DFT results

- (101) surface of α-cristobalite SiO2 with 4.9 Q³ silanols/nm², band of the bend of OH bonded to Si (mixed with the motion of the slab's own bonds; Si-O stretch of OH bonded to Si; 2 modes per cell) at the reacting site before the step O-H* + RuCp2 → O-Ru(C5H5)* + CpH, A_cell = 1.6 nm²: r2SCAN+rVV10 share of the named motion in the band 54 %
- otherwise hydrogen-terminated Si(110) surface, band of the bend of SiH bonded to Si (mixed with the bend of SiH bonded to three Si; one mode per cell) at the reacting site after the step SiH2CH3* → SiH* + CH4(g) (at two bonded surface atoms (Si-SiH2CH3 and Si-H)), A_cell = 1.3 nm²: r2SCAN+rVV10 (remark: the product may have lower forms) share of the named motion in the band 56 %